First-principles data

1. tetradymite-type Sb₂Te₂Se: LAK longitudinal speed of sound 2.82 km/s, transverse speed of sound 1.54 km/s, Debye temperature 148 K
2. CrB-type ZrNi: vdW-DF3-opt2 longitudinal speed of sound 5.13 km/s, transverse speed of sound 2.27 km/s, Debye temperature 294 K; vs expt.: Debye temperature = 270 K (CrB type)
3. α-La₂S₃: MS2 longitudinal speed of sound 4.96 km/s, transverse speed of sound 2.67 km/s, Debye temperature 304 K; vs expt.: Debye temperature = 317 K (α)
4. LiF: PBE+D3 longitudinal speed of sound 7.40 km/s, transverse speed of sound 4.50 km/s, Debye temperature 738 K; vs expt.: longitudinal speed of sound = 7.149 km/s (NaCl structure, polycrystal, derived from elastic constants and density, VRH average), transverse speed of sound = 4.29 km/s (298 K), Debye temperature = 736 K (calorimetric)